## TiSi3O8 (space group #156)
optB88-vdW results
remark: doubtful
electron effective mass: 4.59 m0

## Ti2CaSrO6 (space group #99), on the lattice of SrPbTi2O6
PW91 results
remark: doubtful
electron effective mass: 0.65 m0